Computed values

Calculations on NaZnHBr2 in #47 with DFT (PBEsol) yield an electron effective mass of 0.69 electron masses.

Calculations on a sheet of SnReS2Se2 with DFT (PBE) yield a mean distance to the nearest neighbour of 2.478 Å, a height between the outermost atoms of 3.177 Å, a lattice constant a of 3.398 Å, a lattice constant b of 6.445 Å and a mean distance from the Re site to its 6 nearest neighbours of 2.485 Å.

With PET-OMAD-S (machine-learned potential), we obtain for TaNbC2 in Pmm2 (on the lattice of TaNbN2) (remark: without LO-TO splitting) a highest zone-center phonon of 593 cm⁻¹.

With PBEsol+D3(BJ), we obtain for In2GaAlO6 in #187 (uniaxial strain ε = +1.6% along [0001]) an electron effective mass of 0.21 electron masses.

Calculations on Al2Se2Te in #160 with r2SCAN+rVV10 yield a density of states within about 0.2 eV of the Fermi level of 0.187 states/eV per atom.

With DFT (PBE), we obtain for Mg3ZnSe4 in P-43m (on the lattice of ZnCd3Se4) an elastic constant C44 of 24.84 GPa, a Poisson's ratio (Hill average) of 0.269, a longitudinal speed of sound in a polycrystal of 4.197 km/s, a transverse speed of sound in a polycrystal of 2.360 km/s and an elastic Debye temperature of 257.1 K.

Calculations on Mn5CoSiAs3 in Cmc21 with DFT (PBE) yield a volume of 13.4 Å³ per atom.

With DFT (r2SCAN), we obtain for Sn2CSi5 in #35 a density of 3.971 g/cm³, a mean distance to the nearest neighbour of 2.214 Å, a lattice constant a of 7.617 Å, a lattice constant b of 7.763 Å, a lattice constant c of 5.513 Å and a mean distance from the C site to its 4 nearest neighbours of 2.151 Å.